gas-phase dissociative electron attachment e⁻ + SeH(NHMe) → SeH⁻ + NHMe; CCSD(T)//ωB97X-D3(BJ) (remark: not checked against measurements); thermochemical threshold at 0 K: 0.07 eV
gas-phase electron-impact dissociative ionization e + CFCl → CF⁺ + Cl + 2e; PBE0-D3(BJ)//ωB97X-D3(BJ); thermochemical threshold at 0 K: 12.85 eV
Zr⁻ production from gas-phase ZrBr by electron attachment with Br atom loss; PBE0-D3(BJ)//ωB97X-D3(BJ) (remark: not checked against measurements; includes a large, rough spin-orbit shift; a ground state's spin is unsure; an atom's spin-orbit lowering may be too small); thermochemical threshold at 0 K: 3.77 eV
the gas-phase dissociative electron attachment e⁻ + AlCl2(dmp) → AlCl2⁻ + dmp, dmp: 3-dimethylaminopropyl; B2GP-PLYP-D3(BJ)//ωB97X-D3(BJ) (remark: not checked against measurements); thermochemical threshold at 0 K: 2.51 eV